NbPd₂ [Immm] ((100) surface orientation, [010] transport direction, no grain boundaries, purely diffuse surface scattering) was studied in r2SCAN + a Boltzmann size-effect model (remark: not checked against measurements; its bulk resistivity comes from a calculation that missed its lab check), where its 295 K resistivity of a square nanowire, 5 nm × 5 nm cross-section equals 27.6 μΩ-cm, its 295 K resistivity of a square nanowire, 10 nm × 10 nm cross-section equals 19.0 μΩ-cm and its 295 K resistivity of a square nanowire, 20 nm × 20 nm cross-section equals 14.7 μΩ-cm.
Within r2SCAN + a Boltzmann size-effect model, YRh₂Si₂ [I4/mmm] ((111) surface orientation, [11̄0] transport direction, no grain boundaries, purely diffuse surface scattering) (remark: not checked against measurements; its bulk resistivity comes from a calculation that missed its lab check) is found to have a 295 K resistivity of a square nanowire, 5 nm × 5 nm cross-section of 69.9 μΩ-cm, a 295 K resistivity of a square nanowire, 10 nm × 10 nm cross-section of 47.6 μΩ-cm and a 295 K resistivity of a square nanowire, 20 nm × 20 nm cross-section of 36.1 μΩ-cm.
LuNi₂Si₂ [I4/mmm] ((001) surface orientation, [100] transport direction, no grain boundaries, purely diffuse surface scattering) was studied in r2SCAN + a Boltzmann size-effect model (remark: not checked against measurements; its bulk resistivity comes from a calculation that missed its lab check), where its 295 K resistivity of a square nanowire, 5 nm × 5 nm cross-section equals 47.2 μΩ-cm, its 295 K resistivity of a square nanowire, 10 nm × 10 nm cross-section equals 33.6 μΩ-cm and its 295 K resistivity of a square nanowire, 20 nm × 20 nm cross-section equals 26.8 μΩ-cm.
β′-AgZn [Pm-3m] (averaged over orientations, single crystal with fully diffuse surfaces) was studied in RPBE + a Boltzmann size-effect model (remark: not checked against measurements; its bulk resistivity comes from a calculation that missed its lab check), where its 295 K resistivity of a square nanowire, 5 nm × 5 nm cross-section equals 23.7 μΩ-cm, its 295 K resistivity of a square nanowire, 10 nm × 10 nm cross-section equals 15.3 μΩ-cm, its 295 K resistivity of a square nanowire, 20 nm × 20 nm cross-section equals 11.1 μΩ-cm and its 295 K resistivity of a square nanowire, 50 nm × 50 nm cross-section equals 8.63 μΩ-cm.